First-principles data

When BaCaO2 (space group R-3m) is calculated with r2SCANh, the enthalpy of formation is -2.9 eV/atom.

We ran DFT-r2SCAN on SnNbS2 (space group P63/mmc) and found that its transparency bandwidth above the lowest plasmon energy is 0.00 eV, its width of the photon-energy range with indefinite permittivity is 0.68 eV, its CIE 1976 a,b chroma is 8, its lightness index L* is 68, its CIE a* is 7 and its b* (yellowness/blueness) is -4.

We ran Boltzmann equation in PET-MAD, on a structure that the potential relaxed and DFT didn't on GaGeBO4 (space group #62) (temperature: 300) and found that its average lattice thermal conductivity at 300 K from the Boltzmann transport equation with a machine-learned potential is 6.26 W m-1 K-1, its lattice thermal conductivity along the most conductive direction at 300 K from the Boltzmann transport equation with a machine-learned potential is 8.76 W m-1 K-1, its smallest eigenvalue of κ_lat (ML potential, phonon BTE, T = 300 K) is 4.63 W m-1 K-1, its κph anisotropy ratio (max/min, 300 K, MLFF + BTE) is 1.89, its Tr(κL)/3 of the isotope-pure crystal at 300 K from the phonon Boltzmann equation with an ML interatomic potential is 6.36 W m-1 K-1 and its phonon ⟨Γ/ω⟩ at 300 K (MLIP, BTE) is 1.7 %.

When LiMoN2 (space group #160) is calculated with DFT-PBEsol, the bulk resistivity at room temperature is 125 μΩ cm.

We ran linear response in PBEsol on LaTh2 (space group #129) and found that its electron-phonon coupling constant λ is 0.70.

When Tl2CdSe4 (space group #82) is calculated with r2SCAN+rVV10, the volumetric mass density is 6.78 g/cm3, the energy above the lowest-energy combination of other phases is 42 meV/atom and the cohesive energy per atom is 2.78 eV/atom.

When Na2BaSiSe4 (space group #121) is calculated with DFT-r2SCAN, the enthalpy of formation is -1.4 eV/atom.

When BaCdSbH (space group #156) (start: r²SCAN) is calculated with GW (G0W0 from r2SCAN), the calculated band gap is 1.8 eV.

We ran r2SCAN+rVV10 on TeSeO4 (space group #4) and found that its volumetric mass density is 5.32 g/cm3 and its cohesive energy per atom is 3.67 eV/atom. As measured, TeSeO4 (Cc) has a density of 4.927 g/cm³ (X-ray diffraction).

We ran DFT-r2SCAN on Ca3NiC6 (space group #176) and found that its volumetric mass density is 2.46 g/cm3, its energy above the lowest-energy combination of other phases is 72 meV/atom and its cohesive energy per atom is 5.84 eV/atom.

When CrGeTe3 (space group #148) is calculated with r2SCAN+rVV10, the volumetric mass density is 5.95 g/cm3, the energy above the lowest-energy combination of other phases is -44 meV/atom and the cohesive energy per atom is 3.37 eV/atom. When it is measured, the density is 6.091 g/cm³ (trigonal, 293 K, calculated from X-ray cell).

When Sr2Ti2O5 (space group #123) is calculated with DFT-r2SCAN, the second-highest principal plasma energy divided by the highest is 0.44, the ⟨ε2^inter⟩ (λ = 800–2500 nm) is 0.8, the average C_abs/V of a small sphere in water (λ = 700–1350 nm) is 16.0 μm² per μm³ and the average C_abs/V of a small sphere in water (λ = 400–700 nm) is 9.8 μm² per μm³.

We ran r2SCAN with independent particles and r2SCAN's gap, where absorption reaches 1 per μm on Ba2Zn2As2O (space group #187) and found that its E(α = 1 μm⁻¹) is 1.05 eV.

We ran HSE06+D3 on calomel (HgCl) and found that its calculated band gap is 3.5 eV. In the lab, HgCl (I4/mmm) shows a band gap of 3.5 eV.

We ran r2SCAN+rVV10 on Sn3OS2 (space group #63) and found that its enthalpy of formation is -0.8 eV/atom.

We ran DFT-r2SCAN on Cs3AgCl2 (space group #123) (remark: without LO-TO splitting) and found that its ω_max(Γ) is 145 cm⁻¹.

We ran DFT-HSE06 on Pb2InI5 (space group #140) and found that its calculated direct band gap is 2.45 eV.

When BaTeO2F4 (space group #8) is calculated with DFT-r2SCAN, the enthalpy of formation is -2.5 eV/atom.

When LaAl2Si2 (space group #164) is calculated with r2SCAN+rVV10, the volumetric mass density is 3.82 g/cm3, the energy above the lowest-energy combination of other phases is -2 meV/atom, the cohesive energy per atom is 4.73 eV/atom and the DOS at EF is 0.36 per eV per atom.

When Ba6Ge (space group #162) is calculated with DFT-r2SCAN, the calculated band gap is 0.0 eV.

When Pb3SnS3I2 (space group #156) is calculated with DFT-HSE06, the calculated band gap is 1.0 eV.

We ran r2SCAN+rVV10 on TlScSe2 (space group P-3m1) and found that its calculated direct band gap is 1.56 eV.

When KBrCl4 (space group #140) is calculated with r2SCAN+rVV10, the calculated Kane energy at the minimum direct band gap is 0.00 eV.

When Sr2Au2O5 (space group P42/m) is calculated with DFT-r2SCAN, the volumetric mass density is 7.87 g/cm3, the energy above the lowest-energy combination of other phases is 88 meV/atom and the cohesive energy per atom is 4.29 eV/atom.

When BaLaAgCl6 (space group P-6) is calculated with DFT-PBEsol, the magnetic moment per atom is 0.0 μ_B/atom.

We ran G0W0 with spin-orbit coupling on LiBF4 (space group #82) and found that its calculated band gap is 14.4 eV.

We ran DFT-r2SCAN on fluorite-type PbO2 and found that its enthalpy of formation is -0.8 eV/atom. Measurements on PbO2 (tetragonal, P42/mnm) find a formation enthalpy of -277.4 kJ/mol, or -0.9584 eV/atom (298 K).

We ran anisotropic Eliashberg theory in PBEsol on TiCuAl2 (space group #123) and found that its critical temperature within the anisotropic Migdal–Eliashberg formalism is 0.0 K.

We ran PBEsol with the coupling to phonons on AcPdH3 (space group #221) and found that its linear specific heat coefficient is 4.06 mJ/(mol K²).

We ran G0W0 from r2SCAN on Li2MgHfO4 (space group #44) and found that its lowest direct QP gap from one-shot GW starting from r2SCAN is 6.54 eV and its difference between the direct and fundamental band gaps (G0W0 from r2SCAN) is 0.20 eV.

We ran r2SCAN+D4 on Te2I (space group #55) and found that its enthalpy of formation is 0.1 eV/atom.

We ran DFT-r2SCAN on Li2PtSn (space group #216) and found that its cell volume per atom is 16 Å³ per atom.